compound, symmetry, system, functional, remark, result
Rh₂Si(102), #62, "outer planes as cut: Rh/Rh/Rh/Rh at depths of 0.0/0.4/0.6/0.7 Å, axes: 5.5 × 3.9 × 7.4 Å", r2SCAN+rVV10//rev-vdW-DF2, not checked against measurements, surface energy (at mid-range chemical potentials) 3.2 J/m²
S substituting for Co at the coincidence interface of B20 CoSi(001) with O-terminated α-quartz SiO2(0001), -, "substituting on the most open Co site, one solute atom per 1.54 nm², matched at 8:7 surface cells, rotated by 0°, SiO2 strained by 2.9% and 1.8%", DFT-r2SCAN, "not checked against measurements; an idealized interface, with no sites tried inside the SiO2; the partner has distorted; the host has moments that may be an artifact; the interface was relaxed in a higher electronic state; the solute relaxes over 1 Å off that site", segregation energy from a substitutional site in bulk CoSi (negative if bound) -5.04 eV